Computed values

r2SCAN meta-GGA predicts that RhSi (Pnma) has a mean on-site interatomic force constant (IFC) for Rh of 214 N/m and a mean on-site interatomic force constant (IFC) for Si of 184 N/m.
r²SCAN with spin–orbit coupling predicts that hole-type charge carriers in BRh$_{3}$Zr (Pm$\bar{3}$m) (remark: The undoped crystal's own electrons and holes change the coefficient by 10 μV/K or more up to 10²⁰ per cm³ at 300 K, up to 10²⁰ at 600 K and up to 10²¹ at 900 K, and the second set's often at heavier doping and lower temperature too. Those values, of which some even have their sign reversed, hang on the overlap, and on giving electrons and holes the same relaxation time. r2SCAN can close a real gap. HSE06 gives these bands no gap) has a maximum PF/τ at 300 K of 22 ×10¹⁰ W/(m K² s), a maximum PF/τ at 600 K of 51 ×10¹⁰ W/(m K² s) and a maximum PF/τ at 900 K of 66 ×10¹⁰ W/(m K² s).